Computed values

Ag3Cu2 (P4/nmm), (101) surface, 11.2 Å film
functional: HSE06
remark: doubtful: it includes the strain energy of another functional's geometry
specific surface energy: 1.03 J/m^2

AlB3As4 (R3m), (11-20)-oriented surface, 8.7 Å film
functional: LDA
remark: doubtful: it includes the strain energy of another functional's geometry
specific surface energy: 1.06 J/m^2

Fe-Pt-Pd-Ni compound Fe2Pt2PdNi (Cm), (010)-oriented surface, 5.7 Å film
functional: HSE12
remark: doubtful: it includes the strain energy of another functional's geometry
specific surface energy: 1.77 J/m^2

MgLuAlO4 (R3m), (11-20) surface, 5.0 Å film
functional: PBEsol
specific surface energy: 1.35 J/m^2

La-Ru-Sn compound LaRuSn3 (I4mm), (100)-oriented surface, 7.1 Å film
functional: LDA
remark: doubtful: it includes the strain energy of another functional's geometry
specific surface energy: 1.16 J/m^2

BiTeS (C2/m), (010)-oriented surface, 8.5 Å film
functional: PBEsol+D3
remark: doubtful: it includes the strain energy of another functional's geometry
specific surface energy: 0.62 J/m^2

PdTl2Br2Cl4 (I4/mmm), (100)-oriented surface, 10.4 Å film
functional: PBEsol
specific surface energy: 0.09 J/m^2

V-Mo compound V5Mo2 (C2/m), (100)-oriented surface, 4.5 Å film
functional: r2SCAN+SOC
remark: doubtful: it includes the strain energy of another functional's geometry
specific surface energy: 3.08 J/m^2

Cs2Tl3Cl5 (cesium thallium chloride) (C2/m), (010)-oriented surface, 9.1 Å film
functional: SG4
remark: doubtful: it includes the strain energy of another functional's geometry
specific surface energy: 0.09 J/m^2

Ni-Ag-Cu compound NiAg2Cu4 (I4mm), (100)-oriented surface, 5.5 Å film
functional: EAM (force field)
remark: doubtful: the cells may differ in a second way, such as a distortion that only some of them made, so their differences needn't come from the stated change
specific surface energy: 1.41 J/m^2

diyttrium carbide electride (R-3m), (10-11)-oriented surface, 9.1 Å film
functional: WC
remark: doubtful: it includes the strain energy of another functional's geometry
specific surface energy: 1.40 J/m^2

La2PdGe2 (lanthanum palladium germanide) (C2/m), (010)-oriented surface, 4.4 Å film
functional: HSE06
remark: doubtful: it includes the strain energy of another functional's geometry
specific surface energy: 1.10 J/m^2

Sc4IrBi2 (I4/mcm), (100) surface, 11.0 Å film
functional: PBEsol
specific surface energy: 1.22 J/m^2

La2IrPd (Fm-3m), (110) surface, 5.0 Å film
functional: PET-OMAD-S (machine-learned potential)
specific surface energy: 0.73 J/m^2

Cu-Sn compound CuSn4 (P4/nbm), (100)-oriented surface, 6.3 Å film
functional: PBEsol
specific surface energy: 0.43 J/m^2

tin sesquiselenide (Sn2Se3) (R-3c), (10-11)-oriented surface, 8.7 Å film
functional: PET-OMAD-S (machine-learned potential)
specific surface energy: 0.36 J/m^2

Sc3Zr2N4 (scandium zirconium nitride) (R-3m), (10-11)-oriented surface, 5.5 Å film
functional: PBEsol
specific surface energy: 2.73 J/m^2

Sc-Pd-In compound Sc3Pd2In3 (P-62m), (10-10)-oriented surface, 12.8 Å film
functional: r²SCAN
specific surface energy: 1.53 J/m^2

HoCoGe2 (holmium cobalt germanide) (Cmcm), (001)-oriented surface, 4.1 Å film
functional: PET-OMat-S (machine-learned potential)
specific surface energy: 1.04 J/m^2

Ti-Ta-Cu compound TiTaCu (P4/nmm), (100)-oriented surface, 4.8 Å film
functional: MACE-MPA-0 (machine-learned potential)
specific surface energy: 2.04 J/m^2

Ag-Cu compound AgCu9 (P4/mmm), (101)-oriented surface, 5.1 Å film
functional: HSE06
remark: doubtful: it includes the strain energy of another functional's geometry
specific surface energy: 1.40 J/m^2

Ta-Co-Al compound TaCo5Al4 (P4/mmm), (110)-oriented surface, 7.9 Å film
functional: PBEsol
specific surface energy: 2.54 J/m^2

Hf5In3 (P4/mmm), (110) surface, 4.3 Å film
functional: r2SCAN+D3(BJ)
remark: doubtful: it includes the strain energy of another functional's geometry
specific surface energy: 1.79 J/m^2

Ti6CN2 (P42/mnm), (001) surface, 18.2 Å film
functional: PBEsol
specific surface energy: 2.99 J/m^2

La-Y-Bi compound LaY5Bi6 (C2/m), (010)-oriented surface, 13.4 Å film
functional: optB88-vdW
remark: doubtful: it includes the strain energy of another functional's geometry
specific surface energy: 1.08 J/m^2

Ba2SrB2O6 (C2/m), (100)-oriented surface, 8.5 Å film
functional: SevenNet-l3i5+D3(BJ) (machine-learned potential)
specific surface energy: 0.94 J/m^2

Ti-Cu-Al compound Ti2Cu3Al (Cmmm), (100)-oriented surface, 6.2 Å film
functional: r²SCAN
remark: doubtful: it includes the strain energy of another functional's geometry
specific surface energy: 1.74 J/m^2

gallium diiodide (GaI2) (C2), (100)-oriented surface, 8.2 Å film
functional: r²SCAN
specific surface energy: 0.05 J/m^2

La2O (lanthanum oxide) (P4/mmm), (110)-oriented surface, 7.7 Å film
functional: PBEsol
specific surface energy: 0.77 J/m^2

Fe3Co3Ni (I4mm), (110) surface, 8.7 Å film
functional: PBEsol
specific surface energy: 2.86 J/m^2

Zr2Fe3Si (zirconium iron silicide) (P63/mmc), (10-10)-oriented surface, 8.5 Å film
functional: MACE-MPA-0 (machine-learned potential)
specific surface energy: 2.36 J/m^2

KNa2P (potassium sodium phosphide) (Pmmn), (010)-oriented surface, 9.6 Å film
functional: r2SCAN+D3(BJ)
specific surface energy: 0.46 J/m^2